Within DFT-HSE06, LiMg2HgF8 [Cmmm] is found to have a computed smallest valence-to-conduction band separation at the same k-point of 1.74 eV and a computed band gap in the presence of spin-orbit coupling of 1.72 eV. C$_{6}$H$_{18}$CoHgN$_{4}$S$_{5}$Sb$_{2}$ [P$\bar{1}$, #2] was studied in DFT-HSE06, where its computed smallest valence-to-conduction band separation at the same k-point equals 2.79 eV and its computed band gap in the presence of spin-orbit coupling equals 2.76 eV. W$_{2}$MoTe$_{2}$Se$_{4}$ [P3m1, #156] was studied in DFT-HSE06, where its computed smallest valence-to-conduction band separation at the same k-point equals 0.81 eV, its computed band gap in the presence of spin-orbit coupling equals 0.51 eV and its computed SOC-corrected minimum direct gap equals 0.51 eV. Within DFT-HSE06, Na3LiCe2O6 [C2/m] is found to have a computed smallest valence-to-conduction band separation at the same k-point of 4.32 eV and a computed band gap in the presence of spin-orbit coupling of 4.24 eV. Within DFT-HSE06, CsBa2YBr8 [P2/m] is found to have a computed smallest valence-to-conduction band separation at the same k-point of 5.08 eV and a computed band gap in the presence of spin-orbit coupling of 4.77 eV. Within DFT-HSE06, YSeCl [Pmmn] is found to have a computed smallest valence-to-conduction band separation at the same k-point of 3.25 eV and a computed band gap in the presence of spin-orbit coupling of 3.10 eV. C$_{10}$H$_{12}$IN$_{3}$O$_{6}$S [P2$_{1}$/m, #11] was studied in DFT-HSE06, where its computed smallest valence-to-conduction band separation at the same k-point equals 3.04 eV, its computed band gap in the presence of spin-orbit coupling equals 3.02 eV and its computed SOC-corrected minimum direct gap equals 3.02 eV. Within DFT-HSE06, the lead gallium neptunium bromide PbGa$_{2}$NpBr$_{8}$ [P2/m, #10] is found to have a computed smallest valence-to-conduction band separation at the same k-point of 1.38 eV.